Calculated properties

Within GAM, the point defect Cr_V in scheelite-type scandium vanadate (1 in 4) is found to have a total magnetic moment per cell of 0.999 Bohr magnetons and a largest single-site spin moment (m_max) of 1.047 Bohr magnetons.